DFT results

Cl5 F1 Lu1 Y1 [I4mm] by PBEsol (remark: doubtful: the cell and its end members may not have kept one structure) => mixing enthalpy with respect to Fm-3m YLuF6 and Fm-3m YLuCl6 13.47 meV per atom